According to AMSET without the carriers' screening of phonons (r2SCAN's bands fitted to HSE06's, with spin-orbit coupling), ordered ZnTe0.5S0.5 [Cm] has a μh (AMSET, 900 K) of 11 cm²/(V s), a p-type PF_max (AMSET, 900 K) of 11.9 μW/(cm K²), an AMSET thermopower at 900 K for 10¹⁹ cm⁻³ hole doping of 451 μV K⁻¹, a p-type zT_max at 900 K for an assumed κ_lat of 0.75, an AMSET-calculated p-type mobility at 900 K along the axis with the second-highest mobility of 3 cm²/(V s) and a hole POP scattering rate at 900 K (undoped crystal) of 240.6 per ps.

At the AMSET without the carriers' screening of phonons (r2SCAN's bands fitted to HSE06's, with spin-orbit coupling) level, chalcopyrite MgP2Sn shows a μh (AMSET, 900 K) of 15 cm²/(V s), a p-type PF_max (AMSET, 900 K) of 30.3 μW/(cm K²), an AMSET thermopower at 900 K for 10¹⁹ cm⁻³ hole doping of 511 μV K⁻¹, a p-type zT_max at 900 K for an assumed κ_lat of 1.38, an AMSET-calculated p-type mobility at 900 K along the axis with the second-highest mobility of 15 cm²/(V s) and a hole POP scattering rate at 900 K (undoped crystal) of 127.5 per ps.

At the AMSET without the carriers' screening of phonons (r2SCAN's bands fitted to HSE06's, with spin-orbit coupling) level, Ge2O6Zr [P-31m] shows a μh (AMSET, 900 K) of 1 cm²/(V s), a p-type PF_max (AMSET, 900 K) of 4.2 μW/(cm K²), an AMSET thermopower at 900 K for 10¹⁹ cm⁻³ hole doping of 624 μV K⁻¹, a p-type zT_max at 900 K for an assumed κ_lat of 0.35, an AMSET-calculated p-type mobility at 900 K along the axis with the second-highest mobility of 0.0 cm²/(V s) and a hole POP scattering rate at 900 K (undoped crystal) of 850.4 per ps.

According to AMSET without the carriers' screening of phonons (r2SCAN's bands fitted to HSE06's, with spin-orbit coupling), Ba2FInO3 [P4/nmm] has a μh (AMSET, 900 K) of 2 cm²/(V s), a p-type PF_max (AMSET, 900 K) of 2.1 μW/(cm K²), an AMSET thermopower at 900 K for 10¹⁹ cm⁻³ hole doping of 433 μV K⁻¹, a p-type zT_max at 900 K for an assumed κ_lat of 0.17, an AMSET-calculated p-type mobility at 900 K along the axis with the second-highest mobility of 3 cm²/(V s) and a hole POP scattering rate at 900 K (undoped crystal) of 966.8 per ps.

According to AMSET without the carriers' screening of phonons (r2SCAN's bands fitted to HSE06's, with spin-orbit coupling), GeHfO4 [I4_1/a] has a μh (AMSET, 900 K) of 1 cm²/(V s), a p-type PF_max (AMSET, 900 K) of 4.8 μW/(cm K²), an AMSET thermopower at 900 K for 10¹⁹ cm⁻³ hole doping of 650 μV K⁻¹, a p-type zT_max at 900 K for an assumed κ_lat of 0.41, an AMSET-calculated p-type mobility at 900 K along the axis with the second-highest mobility of 1 cm²/(V s) and a hole POP scattering rate at 900 K (undoped crystal) of 720.2 per ps.

At the AMSET without the carriers' screening of phonons (r2SCAN's bands fitted to HSE06's, with spin-orbit coupling) level, ordered Mg0.75Zn0.25Te [I-42m] (temperature: 900, bands: hse06, carriers: holes, doping: 19) shows a μh (AMSET, 900 K) of 7 cm²/(V s), an AMSET-calculated p-type mobility at 900 K along the axis with the second-highest mobility of 7 cm²/(V s), a relative contribution of polar optical phonons to hole scattering in the pure crystal at 900 K of 92 %, a hole POP scattering rate at 900 K (undoped crystal) of 259.6 per ps, a hole mobility at p = 10¹⁹ cm⁻³ and 900 K (AMSET) of 6 cm²/(V s) and an AMSET electrical conductivity at 900 K for a hole concentration of 10¹⁹ cm⁻³ of 10 S/cm.

According to AMSET without the carriers' screening of phonons (r2SCAN's bands fitted to HSE06's, with spin-orbit coupling), Ga2Se2Te [I4_1md] has a μh (AMSET, 900 K) of 4 cm²/(V s), a p-type PF_max (AMSET, 900 K) of 3.4 μW/(cm K²), an AMSET thermopower at 900 K for 10¹⁹ cm⁻³ hole doping of 436 μV K⁻¹, a p-type zT_max at 900 K for an assumed κ_lat of 0.27, an AMSET-calculated p-type mobility at 900 K along the axis with the second-highest mobility of 4 cm²/(V s) and a hole POP scattering rate at 900 K (undoped crystal) of 256.4 per ps.

According to AMSET without the carriers' screening of phonons (r2SCAN's bands fitted to HSE06's, with spin-orbit coupling), OSeZn2 [I-42d] has a μh (AMSET, 900 K) of 1 cm²/(V s), a p-type PF_max (AMSET, 900 K) of 7.4 μW/(cm K²), an AMSET thermopower at 900 K for 10¹⁹ cm⁻³ hole doping of 608 μV K⁻¹, a p-type zT_max at 900 K for an assumed κ_lat of 0.55, an AMSET-calculated p-type mobility at 900 K along the axis with the second-highest mobility of 1 cm²/(V s) and a hole POP scattering rate at 900 K (undoped crystal) of 504.9 per ps.

According to AMSET without the carriers' screening of phonons (r2SCAN's bands fitted to HSE06's, with spin-orbit coupling), Al2SnTe [I-42d] has a μh (AMSET, 900 K) of 43 cm²/(V s), a p-type PF_max (AMSET, 900 K) of 44.3 μW/(cm K²), an AMSET thermopower at 900 K for 10¹⁹ cm⁻³ hole doping of 465 μV K⁻¹, a p-type zT_max at 900 K for an assumed κ_lat of 1.76, an AMSET-calculated p-type mobility at 900 K along the axis with the second-highest mobility of 42 cm²/(V s) and a hole POP scattering rate at 900 K (undoped crystal) of 54.1 per ps.

According to AMSET without the carriers' screening of phonons (r2SCAN's bands fitted to HSE06's, with spin-orbit coupling), Mg8N6Zn [P6_3/mcm] has a μh (AMSET, 900 K) of 1 cm²/(V s), a p-type PF_max (AMSET, 900 K) of 6.5 μW/(cm K²), an AMSET thermopower at 900 K for 10¹⁹ cm⁻³ hole doping of 573 μV K⁻¹, a p-type zT_max at 900 K for an assumed κ_lat of 0.47, an AMSET-calculated p-type mobility at 900 K along the axis with the second-highest mobility of 2 cm²/(V s) and a hole POP scattering rate at 900 K (undoped crystal) of 629.7 per ps.

According to AMSET without the carriers' screening of phonons (r2SCAN's bands fitted to HSE06's, with spin-orbit coupling), I3TeTl [P1] has a μh (AMSET, 900 K) of 1 cm²/(V s), a p-type PF_max (AMSET, 900 K) of 1.2 μW/(cm K²), an AMSET thermopower at 900 K for 10¹⁹ cm⁻³ hole doping of 494 μV K⁻¹, a p-type zT_max at 900 K for an assumed κ_lat of 0.10, an AMSET-calculated p-type mobility at 900 K along the axis with the second-highest mobility of 1 cm²/(V s) and a hole POP scattering rate at 900 K (undoped crystal) of 1068.2 per ps.

At the AMSET without the carriers' screening of phonons (r2SCAN's bands fitted to HSE06's, with spin-orbit coupling) level, Be2MgTe3 [Cc] shows a μh (AMSET, 900 K) of 21 cm²/(V s), a p-type PF_max (AMSET, 900 K) of 15.8 μW/(cm K²), an AMSET thermopower at 900 K for 10¹⁹ cm⁻³ hole doping of 427 μV K⁻¹, a p-type zT_max at 900 K for an assumed κ_lat of 0.88, an AMSET-calculated p-type mobility at 900 K along the axis with the second-highest mobility of 20 cm²/(V s) and a hole POP scattering rate at 900 K (undoped crystal) of 121.3 per ps.

According to AMSET without the carriers' screening of phonons (r2SCAN's bands fitted to HSE06's, with spin-orbit coupling), ordered Mg0.25Cd0.25Zn0.5Te [I-42m] has a μh (AMSET, 900 K) of 13 cm²/(V s), a p-type PF_max (AMSET, 900 K) of 14.3 μW/(cm K²), an AMSET thermopower at 900 K for 10¹⁹ cm⁻³ hole doping of 444 μV K⁻¹, a p-type zT_max at 900 K for an assumed κ_lat of 0.79, an AMSET-calculated p-type mobility at 900 K along the axis with the second-highest mobility of 13 cm²/(V s) and a hole POP scattering rate at 900 K (undoped crystal) of 180.3 per ps.

At the AMSET without the carriers' screening of phonons (r2SCAN's bands fitted to HSE06's, with spin-orbit coupling) level, CdMg2Se3 [Cmc2_1] (temperature: 900, bands: hse06, carriers: holes, doping: 19) shows a μh (AMSET, 900 K) of 2 cm²/(V s), an AMSET-calculated p-type mobility at 900 K along the axis with the second-highest mobility of 2 cm²/(V s), a relative contribution of polar optical phonons to hole scattering in the pure crystal at 900 K of 93 %, a hole POP scattering rate at 900 K (undoped crystal) of 423.6 per ps, a hole mobility at p = 10¹⁹ cm⁻³ and 900 K (AMSET) of 2 cm²/(V s) and an AMSET electrical conductivity at 900 K for a hole concentration of 10¹⁹ cm⁻³ of 4 S/cm.

At the AMSET without the carriers' screening of phonons (r2SCAN's bands fitted to HSE06's, with spin-orbit coupling) level, ordered Mg0.25Zn0.75O [Cm] shows a μh (AMSET, 900 K) of 1 cm²/(V s), a p-type PF_max (AMSET, 900 K) of 6.4 μW/(cm K²), an AMSET thermopower at 900 K for 10¹⁹ cm⁻³ hole doping of 603 μV K⁻¹, a p-type zT_max at 900 K for an assumed κ_lat of 0.48, an AMSET-calculated p-type mobility at 900 K along the axis with the second-highest mobility of 1 cm²/(V s) and a hole POP scattering rate at 900 K (undoped crystal) of 650.6 per ps.

According to AMSET without the carriers' screening of phonons (r2SCAN's bands fitted to HSE06's, with spin-orbit coupling), Be2Se3Zn [Cc] has a μh (AMSET, 900 K) of 12 cm²/(V s), a p-type PF_max (AMSET, 900 K) of 15.5 μW/(cm K²), an AMSET thermopower at 900 K for 10¹⁹ cm⁻³ hole doping of 461 μV K⁻¹, a p-type zT_max at 900 K for an assumed κ_lat of 0.81, an AMSET-calculated p-type mobility at 900 K along the axis with the second-highest mobility of 12 cm²/(V s) and a hole POP scattering rate at 900 K (undoped crystal) of 182.8 per ps.

According to AMSET without the carriers' screening of phonons (r2SCAN's bands fitted to HSE06's, with spin-orbit coupling), hexagonal La2O2S has a μh (AMSET, 900 K) of 1 cm²/(V s), a p-type PF_max (AMSET, 900 K) of 3.4 μW/(cm K²), an AMSET thermopower at 900 K for 10¹⁹ cm⁻³ hole doping of 524 μV K⁻¹, a p-type zT_max at 900 K for an assumed κ_lat of 0.26, an AMSET-calculated p-type mobility at 900 K along the axis with the second-highest mobility of 1 cm²/(V s) and a hole POP scattering rate at 900 K (undoped crystal) of 754.2 per ps.

At the AMSET without the carriers' screening of phonons (r2SCAN's bands fitted to HSE06's, with spin-orbit coupling) level, Te2W [R3m] shows a μh (AMSET, 900 K) of 61 cm²/(V s), a p-type PF_max (AMSET, 900 K) of 53.8 μW/(cm K²), an AMSET thermopower at 900 K for 10¹⁹ cm⁻³ hole doping of 476 μV K⁻¹, a p-type zT_max at 900 K for an assumed κ_lat of 2.36, an AMSET-calculated p-type mobility at 900 K along the axis with the second-highest mobility of 87 cm²/(V s) and a hole POP scattering rate at 900 K (undoped crystal) of 19.6 per ps.

At the AMSET without the carriers' screening of phonons (r2SCAN's bands fitted to HSE06's, with spin-orbit coupling) level, S3SbSc [P2_1/m] shows a μh (AMSET, 900 K) of 5 cm²/(V s), a p-type PF_max (AMSET, 900 K) of 6.2 μW/(cm K²), an AMSET thermopower at 900 K for 10¹⁹ cm⁻³ hole doping of 442 μV K⁻¹, a p-type zT_max at 900 K for an assumed κ_lat of 0.44, an AMSET-calculated p-type mobility at 900 K along the axis with the second-highest mobility of 6 cm²/(V s) and a hole POP scattering rate at 900 K (undoped crystal) of 330.0 per ps.

According to AMSET without the carriers' screening of phonons (r2SCAN's bands fitted to HSE06's, with spin-orbit coupling), ordered CdTe0.5S0.5 [P3m1] has a μh (AMSET, 900 K) of 14 cm²/(V s), a p-type PF_max (AMSET, 900 K) of 6.1 μW/(cm K²), an AMSET thermopower at 900 K for 10¹⁹ cm⁻³ hole doping of 363 μV K⁻¹, a p-type zT_max at 900 K for an assumed κ_lat of 0.44, an AMSET-calculated p-type mobility at 900 K along the axis with the second-highest mobility of 21 cm²/(V s) and a hole POP scattering rate at 900 K (undoped crystal) of 221.0 per ps.

According to AMSET without the carriers' screening of phonons (r2SCAN's bands fitted to HSE06's, with spin-orbit coupling), BeTe4Zn3 [I-42m] (temperature: 900, bands: hse06, carriers: holes, doping: 19) has a μh (AMSET, 900 K) of 28 cm²/(V s), an AMSET-calculated p-type mobility at 900 K along the axis with the second-highest mobility of 27 cm²/(V s), a relative contribution of polar optical phonons to hole scattering in the pure crystal at 900 K of 92 %, a hole POP scattering rate at 900 K (undoped crystal) of 113.2 per ps, a hole mobility at p = 10¹⁹ cm⁻³ and 900 K (AMSET) of 24 cm²/(V s) and an AMSET electrical conductivity at 900 K for a hole concentration of 10¹⁹ cm⁻³ of 38 S/cm.

According to AMSET without the carriers' screening of phonons (r2SCAN's bands fitted to HSE06's, with spin-orbit coupling), Cu2MgS4Si [Pmn2_1] has a μh (AMSET, 900 K) of 4 cm²/(V s), a p-type PF_max (AMSET, 900 K) of 8.8 μW/(cm K²), an AMSET thermopower at 900 K for 10¹⁹ cm⁻³ hole doping of 525 μV K⁻¹, a p-type zT_max at 900 K for an assumed κ_lat of 0.56, an AMSET-calculated p-type mobility at 900 K along the axis with the second-highest mobility of 3 cm²/(V s) and a hole POP scattering rate at 900 K (undoped crystal) of 261.0 per ps.

At the AMSET without the carriers' screening of phonons (r2SCAN's bands fitted to HSE06's, with spin-orbit coupling) level, In4Sb2S9 [P-3c1] shows a μh (AMSET, 900 K) of 2 cm²/(V s), a p-type PF_max (AMSET, 900 K) of 5.8 μW/(cm K²), an AMSET thermopower at 900 K for 10¹⁹ cm⁻³ hole doping of 527 μV K⁻¹, a p-type zT_max at 900 K for an assumed κ_lat of 0.47, an AMSET-calculated p-type mobility at 900 K along the axis with the second-highest mobility of 1 cm²/(V s) and a hole POP scattering rate at 900 K (undoped crystal) of 454.2 per ps.

At the AMSET without the carriers' screening of phonons (r2SCAN's bands fitted to HSE06's, with spin-orbit coupling) level, ordered Mg0.75Hg0.25Te [P-43m] shows a μh (AMSET, 900 K) of 6 cm²/(V s), a p-type PF_max (AMSET, 900 K) of 9.2 μW/(cm K²), an AMSET thermopower at 900 K for 10¹⁹ cm⁻³ hole doping of 479 μV K⁻¹, a p-type zT_max at 900 K for an assumed κ_lat of 0.59, an AMSET-calculated p-type mobility at 900 K along the axis with the second-highest mobility of 6 cm²/(V s) and a hole POP scattering rate at 900 K (undoped crystal) of 341.4 per ps.

At the AMSET without the carriers' screening of phonons (r2SCAN's bands fitted to HSE06's, with spin-orbit coupling) level, BPSi2 [I-42d] shows a μh (AMSET, 900 K) of 114 cm²/(V s), a p-type PF_max (AMSET, 900 K) of 93.9 μW/(cm K²), an AMSET thermopower at 900 K for 10¹⁹ cm⁻³ hole doping of 468 μV K⁻¹, a p-type zT_max at 900 K for an assumed κ_lat of 2.41, an AMSET-calculated p-type mobility at 900 K along the axis with the second-highest mobility of 118 cm²/(V s) and a hole POP scattering rate at 900 K (undoped crystal) of 27.6 per ps.

At the AMSET without the carriers' screening of phonons (r2SCAN's bands fitted to HSE06's, with spin-orbit coupling) level, AsMg2N3 [Cmc2_1] shows a μh (AMSET, 900 K) of 2 cm²/(V s), a p-type PF_max (AMSET, 900 K) of 7.5 μW/(cm K²), an AMSET thermopower at 900 K for 10¹⁹ cm⁻³ hole doping of 566 μV K⁻¹, a p-type zT_max at 900 K for an assumed κ_lat of 0.55, an AMSET-calculated p-type mobility at 900 K along the axis with the second-highest mobility of 1 cm²/(V s) and a hole POP scattering rate at 900 K (undoped crystal) of 381.9 per ps.

At the AMSET without the carriers' screening of phonons (r2SCAN's bands fitted to HSE06's, with spin-orbit coupling) level, orthorhombic MgN2Si [Pna2_1] (temperature: 900, bands: hse06, carriers: holes, doping: 19) shows a μh (AMSET, 900 K) of 2 cm²/(V s), an AMSET-calculated p-type mobility at 900 K along the axis with the second-highest mobility of 1 cm²/(V s), a relative contribution of polar optical phonons to hole scattering in the pure crystal at 900 K of 87 %, a hole POP scattering rate at 900 K (undoped crystal) of 378.2 per ps, a hole mobility at p = 10¹⁹ cm⁻³ and 900 K (AMSET) of 2 cm²/(V s) and an AMSET electrical conductivity at 900 K for a hole concentration of 10¹⁹ cm⁻³ of 3 S/cm.

According to AMSET without the carriers' screening of phonons (r2SCAN's bands fitted to HSE06's, with spin-orbit coupling), MgZn7O8 [P3m1] has a μh (AMSET, 900 K) of 1 cm²/(V s), a p-type PF_max (AMSET, 900 K) of 6.7 μW/(cm K²), an AMSET thermopower at 900 K for 10¹⁹ cm⁻³ hole doping of 586 μV K⁻¹, a p-type zT_max at 900 K for an assumed κ_lat of 0.48, an AMSET-calculated p-type mobility at 900 K along the axis with the second-highest mobility of 1 cm²/(V s) and a hole POP scattering rate at 900 K (undoped crystal) of 580.4 per ps.

At the AMSET without the carriers' screening of phonons (r2SCAN's bands fitted to HSE06's, with spin-orbit coupling) level, BeCd4S5 [I-4] shows a μh (AMSET, 900 K) of 4 cm²/(V s), a p-type PF_max (AMSET, 900 K) of 12.0 μW/(cm K²), an AMSET thermopower at 900 K for 10¹⁹ cm⁻³ hole doping of 545 μV K⁻¹, a p-type zT_max at 900 K for an assumed κ_lat of 0.74, an AMSET-calculated p-type mobility at 900 K along the axis with the second-highest mobility of 4 cm²/(V s) and a hole POP scattering rate at 900 K (undoped crystal) of 391.8 per ps.

At the AMSET without the carriers' screening of phonons (r2SCAN's bands fitted to HSE06's, with spin-orbit coupling) level, ordered Cd0.5Zn0.5Te [I-42d] shows a μh (AMSET, 900 K) of 20 cm²/(V s), a p-type PF_max (AMSET, 900 K) of 16.2 μW/(cm K²), an AMSET thermopower at 900 K for 10¹⁹ cm⁻³ hole doping of 421 μV K⁻¹, a p-type zT_max at 900 K for an assumed κ_lat of 0.86, an AMSET-calculated p-type mobility at 900 K along the axis with the second-highest mobility of 19 cm²/(V s) and a hole POP scattering rate at 900 K (undoped crystal) of 144.7 per ps.

According to AMSET without the carriers' screening of phonons (r2SCAN's bands fitted to HSE06's, with spin-orbit coupling), Ruddlesden-Popper Ca3O7Ti2 has a μh (AMSET, 900 K) of 0.0 cm²/(V s), a p-type PF_max (AMSET, 900 K) of 1.9 μW/(cm K²), an AMSET thermopower at 900 K for 10¹⁹ cm⁻³ hole doping of 652 μV K⁻¹, a p-type zT_max at 900 K for an assumed κ_lat of 0.17, an AMSET-calculated p-type mobility at 900 K along the axis with the second-highest mobility of 0.0 cm²/(V s) and a hole POP scattering rate at 900 K (undoped crystal) of 604.2 per ps.

At the AMSET without the carriers' screening of phonons (r2SCAN's bands fitted to HSE06's, with spin-orbit coupling) level, SrZrSe3 [Pnma] shows a μh (AMSET, 900 K) of 8 cm²/(V s), a p-type PF_max (AMSET, 900 K) of 3.6 μW/(cm K²), an AMSET thermopower at 900 K for 10¹⁹ cm⁻³ hole doping of 328 μV K⁻¹, a p-type zT_max at 900 K for an assumed κ_lat of 0.26, an AMSET-calculated p-type mobility at 900 K along the axis with the second-highest mobility of 10 cm²/(V s) and a hole POP scattering rate at 900 K (undoped crystal) of 381.9 per ps.